Computed values

DFT-r2SCAN predicts that IrNiY3 (space group C2/m) has an imaginary dielectric function ε2 (interband only) at 0.5 eV of 73, an imaginary dielectric function ε2 (interband only) at 0.75 eV of 49, an imaginary dielectric function ε2 (interband only) at 1 eV of 32, an imaginary dielectric function ε2 (interband only) at 1.25 eV of 25, an imaginary dielectric function ε2 (interband only) at 1.5 eV of 22 and an imaginary dielectric function ε2 (interband only) at 2 eV of 18. r2SCAN+rVV10 gives C4HN7O3 (space group P2_1/c) a Vzz at the H nucleus of 3.09 ×10²¹ V/m², an EFG asymmetry parameter η at the H site of 0.18, a magnitude of CQ(H) of 0.213 MHz and a highest H NQR frequency of 0.170 MHz.